First-principles data

With PET-OMat-S (machine-learned potential), we obtain for Rh4Cu (I4/m) a compression modulus of 220 GPa.